Simulation summary

According to PBEsol on HSE06 geometries, C_Si–B_Si in 4H-SiC (4H polytype, charge 0, spin 1/2, on the quasi-cubic site of Si and the quasi-cubic site of Si, about C1 symmetry, nucleus: C with 4 C at 1.57 to 1.67 Å, part of the defect, 1.57 Å from the atom with the most spin) has a ¹³C isotropic hyperfine parameter a_iso of -17.1 MHz, an axial component b of the carbon-13 hyperfine tensor (A∥ = a + 2b) of 0.85 MHz and an atomic spin population (Voronoi partitioning) of 0.001 electrons.